Computed values

At the r2SCAN molecular dynamics level, one impact of a neutral 25 eV Ar atom on reconstructed amorphous SiO<sub>2</sub> with OH (incident along the normal, on a line that passes 1.06 Å from O 2.2 Å below the top and 1.50 Å from Si 2.4 Å below the top, slab at 0 K) (remark: the total energy wasn't well conserved; one trajectory, not a mean; a learned potential made the glass) shows a kinetic energy of the atoms that stay (at the run's end, after 293 fs) of 9.31 eV, a gain in potential energy (at the run's end, after 293 fs) of 7.44 eV and an energy carried off by the damping that stands for the surrounding solid (at the run's end, after 293 fs) of 6.27 eV.

According to r2SCAN molecular dynamics, one impact of a neutral 25 eV Kr atom on Si(100)-(2×1):H with one H per dimer Si atom (incident along the normal, aimed at a point 0.1 Å from the highest Si atom, on a line that passes 0.58 Å from H 1.4 Å above the top and 0.10 Å from Si at the top, slab at 0 K) (remark: one trajectory, not a mean) has a kinetic energy of the atoms that stay (at the run's end, after 471 fs) of 5.23 eV, a gain in potential energy (at the run's end, after 471 fs) of 11.93 eV and an energy carried off by the damping that stands for the surrounding solid (at the run's end, after 471 fs) of 4.72 eV.

According to r2SCAN molecular dynamics, one impact of a neutral 15 eV Ar atom on amorphous Al<sub>2</sub>O<sub>3</sub> bearing F, in a rearranged configuration (incident along the normal, aimed at a point 0.1 Å from the highest atom, which is F, on a line that passes 0.07 Å from F 1.3 Å above the top and 0.98 Å from Al at the top, slab at 0 K) (remark: the total energy wasn't well conserved; one trajectory, not a mean; a learned potential made the glass) has a kinetic energy of the atoms that stay (at the run's end, after 452 fs) of 3.41 eV, a gain in potential energy (at the run's end, after 452 fs) of 4.65 eV and an energy carried off by the damping that stands for the surrounding solid (at the run's end, after 452 fs) of 7.20 eV.

According to r2SCAN molecular dynamics, one impact of a neutral 50 eV Xe atom on m-HfO<sub>2</sub>(-111) fluorinated to 18.3 F atoms/nm² (incident along the normal, on a line that passes 1.14 Å from F 1.0 Å above the top and 1.30 Å from Hf 0.5 Å below the top, slab at 0 K) (remark: one trajectory, not a mean) has a kinetic energy of the atoms that stay (at the run's end, after 472 fs) of 11.60 eV, a gain in potential energy (at the run's end, after 472 fs) of 17.36 eV and an energy carried off by the damping that stands for the surrounding solid (at the run's end, after 472 fs) of 18.85 eV.

According to r2SCAN molecular dynamics, one impact of a neutral 25 eV Kr atom on Si0.5Ge0.5(100)-(2×1), with one Cl on each dimer atom (incident along the normal, aimed at a point 0.1 Å from the highest Si atom, on a line that passes 0.64 Å from Cl 1.9 Å above the top and 0.10 Å from Si at the top, slab at 0 K) (remark: one trajectory, not a mean) has a kinetic energy of the atoms that stay (at the run's end, after 546 fs) of 4.98 eV, a gain in potential energy (at the run's end, after 546 fs) of 11.05 eV and an energy carried off by the damping that stands for the surrounding solid (at the run's end, after 546 fs) of 7.85 eV.